{"formula": "rhombohedral Sr₃Li₂AuSn₃", "sg": "#155", "xc": "DFT-HSE06", "remark": "doubtful: the cell and its end members may not have kept one structure", "energy of mixing from SrLiSn and SrAuSn in the P-6m2 structure [meV/atom]": 10.64}